Calculated properties

SiHF3···AlH2F product complex formed by gas-phase ligand exchange between SiF4 and AlH3, calculated as a singlet by ωB97X-D3(BJ) -> aluminum–fluorine distance for the bond that the reaction forms 1.70 Å, Al-F Mayer bond order (bond formed by the reaction) 0.90
ligand-exchange intermediate for NbF5(g) + Al(CH3)3(g) → Nb(CH3)F4(g) + Al(CH3)2F(g), 2S+1 = 1, both reactant-side and product-side bonds present by ωB97X-D3(BJ) -> aluminum–fluorine distance for the bond that the reaction forms 1.80 Å, Al-F Mayer bond order (bond formed by the reaction) 0.58